Crystal, Space group, Case, Theory, Minimum optical phonon frequency ω_min at the Γ point (imaginary modes negative) [1/cm]
GaAl4N2As3, "R3m, no. 160", biaxially strained by +1.5% in the (0001) plane, DFT (r2SCAN), 52.23